DFT results

Within r²SCAN with HSE06 band edges, Si vacancy in Mg2SnSiP4 (I-4) is found to have a charge-state transition level (1+/2+) referenced to the VBM of 0.46 eV, a charge-state transition level (1+/2+) under the CBM of 1.88 eV, a charge-state transition level (0/1+) referenced to the VBM of 0.70 eV, a charge-state transition level (0/1+) under the CBM of 1.64 eV, a charge-state transition level (2-/0) referenced to the VBM of 1.92 eV and a charge-state transition level (2-/0) under the CBM of 0.43 eV.
Within hybrid DFT (HSE06), C12H10Eu2O16(010) (#2) (O termination above O and EuH, from the bulk band edges) is found to have an E_vac − E_CBM of 5.11 eV.
Within DFT (r2SCAN), Ir1 Ru3 Y2(10-11) (#194) (YRu termination above Y) is found to have a vacuum work function of 2.98 eV.
ordered Hf0.5Zr0.5Au2(100) (#123) (HfAu2 termination above ZrAu2 and, on the other side, ZrAu2 termination above HfAu2) was studied in DFT (r2SCAN), where its averaged surface energy E_surf equals 1.88 J/m^2 and its mean tensile surface stress τ (in-plane average) equals 1.3 N/m.
Ir1 O6 Pd1 Sr3(010) (#15) (Sr2O2 termination above Sr) was studied in DFT (r2SCAN), where its Ir magnetic moment (topmost sites, within atomic spheres) equals 0.41 μ_B.
Within DFT (r2SCAN), the (1-10) surface of Ag3SbF12 (P-1) (ending in F over F and F, from the bulk band edges) is found to have an E_vac − E_CBM of 7.95 eV.
Sc_Ag in Ag1 S2 Sc1 (#164) was studied in r²SCAN with HSE06 band edges (remark: further charges may be stable), where its number of unpaired electrons in the +2 charge state equals 0.00 and its number of unpaired electrons in the +1 charge state equals 1.
matlockite-type terbium oxide chloride(001) (Cl termination above Tb, from the bulk band edges) was studied in hybrid DFT (HSE06) (remark: 4f levels left out), where its E_vac − E_VBM equals 8.36 eV.